Calculated properties

We ran HSE06 on a (001)-cut slab of Pd2Au5Ag2 (about 8 Å thick (on the ordered crystal's own axes), with Zn for the outermost Au) and found that its calculated band gap is 0.00 eV.

When a (100)-oriented AgBiSTe surface in P4/nmm, No. 129 (9.4 Å film) is calculated with r²SCAN, the calculated band gap is 0.87 eV.